Simulation summary

clean m-HfO<sub>2</sub>(-111), surface O atom (bonded to 3 Hf; 1.0 Å below the surface's top heavy atom; one of 6 alike)
functional: PBEsol ΔSCF on r²SCAN+rVV10 geometries
remark: its lab check passed, but had no case like this
E<sub>B</sub>(O 1s) (E<sub>vac</sub> = 0, calibrated to one experimental line): 535.23 eV
E<sub>B</sub>(O 1s) − E<sub>B</sub>(substrate O 1s): -0.42 eV

(101) surface of α-cristobalite SiO<sub>2</sub> with a single-silanol density of 4.9 nm⁻², O atom (in C6H17HfN2O; bonded to H and Hf; accepting an H bond from O) of the adsorbed product of the step O-Hf(NEtMe)3* + H2O → O-Hf(NEtMe)2(OH)* + HNEtMe (earlier: Hf(NEtMe)4 binds at O-H and loses NEtMe as HNEtMe), coverage 0.61 per nm²
functional: HSE06 ΔSCF on r²SCAN+rVV10 geometries
remark: its lab check passed, but had no case like this; the product may have lower forms
O 1s BE (vs. E<sub>vac</sub> of the adsorbate-free surface, one-point calibration to experiment): 537.10 eV
E<sub>B</sub>(O 1s) − E<sub>B</sub>(substrate O 1s): -0.85 eV

OH-terminated α-Al<sub>2</sub>O<sub>3</sub>(0001) with terminal and bridging OH densities of 5.1 and 5.1 nm⁻², respectively, surface O atom (bonded to H and Al; level with the surface's top heavy atom; one of 7 alike)
functional: PBEsol ΔSCF on r²SCAN+rVV10 geometries
E<sub>B</sub>(O 1s) (E<sub>vac</sub> = 0, calibrated to one experimental line): 537.00 eV
E<sub>B</sub>(O 1s) − E<sub>B</sub>(substrate O 1s): 0.49 eV

gaseous pentamethoxotantalum (Ta(OMe)5), O atom (bonded to C and Ta; one of 5 alike), isolated molecule
functional: PBEsol ΔSCF on r²SCAN+rVV10 geometries
remark: its lab check passed, but lacked some of these elements
E<sub>B</sub>(O 1s) (E<sub>vac</sub> = 0, calibrated to one experimental line): 537.10 eV
ΔBE(O 1s) vs. gas-phase H<sub>2</sub>O (reference O bonded to 2 H): -2.80 eV

amorphous InGaZnO4 with 6.9 OH per nm², surface O atom (bonded to Zn and Ga, and to Si of the adsorbate; 0.5 Å below the adsorbate-free surface's top heavy atom) beside reacted SiH2Cl2 (split into ClH2Si (on O) and Cl (on Ga)), coverage 0.86 per nm²
functional: HSE06 ΔSCF on r²SCAN+rVV10 geometries
remark: its lab check passed, but had no case like this; one small patch, and a learned potential made the glass; the surface is metastable, as it has a lower form; other products may be lower
O 1s BE (vs. E<sub>vac</sub> of the adsorbate-free surface, one-point calibration to experiment): 536.31 eV
E<sub>B</sub>(O 1s) − E<sub>B</sub>(substrate O 1s): 1.77 eV

Si(100)-(2×1), with one H on each dimer atom, O atom (in C5H9O2; bonded to C, and to Si of the surface; accepting an H bond from O) of reacted acetylacetone (enol) (turned into C5H9O2 (with H from the slab, on Si)), coverage 0.85 per nm²
functional: PBEsol ΔSCF on r²SCAN+rVV10 geometries
remark: other products may be lower
O 1s BE (vs. E<sub>vac</sub> of the adsorbate-free surface, one-point calibration to experiment): 536.41 eV

bare monoclinic ZrO2(-111), surface O atom (bonded to 2 Zr, and to W of the adsorbate; 0.1 Å above the adsorbate-free surface's top heavy atom) beside reacted WF6 (split into F5W (on O and Zr) and F (on Zr)), coverage 0.75 per nm²
functional: HSE06 ΔSCF on r²SCAN+rVV10 geometries
remark: its lab check passed, but had no case like this; other products may be lower
O 1s BE (vs. E<sub>vac</sub> of the adsorbate-free surface, one-point calibration to experiment): 535.67 eV
E<sub>B</sub>(O 1s) − E<sub>B</sub>(substrate O 1s): 0.49 eV

TiN(111) with a complete O monolayer at the would-be N positions and 1/3 ML of H bound to O, O atom (bonded to Ru, and to Ti of the surface; one of 2 alike) of intact adsorbed RuO4, coverage 1.08 per nm²
functional: r²SCAN ΔSCF on r²SCAN+rVV10 geometries
remark: its lab check passed, but had no case like this; an idealized termination; partly dissociated, with a bond stretched by over 18%; a bond of the surface opens
O 1s binding energy (referenced to the Fermi level, calibrated to one measured line): 529.98 eV

bare C54-TiSi2(001), O atom (bonded to H and C, and to Ti of the surface) of intact adsorbed MeOH, coverage 0.64 per nm²
functional: PBEsol ΔSCF on r²SCAN+rVV10 geometries
remark: its lab check passed, but had no case like this; the thin slab distorts; the surface is metastable, as it has a lower form
O 1s binding energy (referenced to the Fermi level, calibrated to one measured line): 534.26 eV

p(2×1)-O/Mo(110) (0.5 ML, threefold hollow), O atom (bonded to C, and to 2 Mo of the surface) of intact adsorbed benzaldehyde, coverage 0.89 per nm²
functional: RPBE ΔSCF on r²SCAN+rVV10 geometries
remark: its lab check passed, but had no case like this
O 1s binding energy (referenced to the Fermi level, calibrated to one measured line): 530.91 eV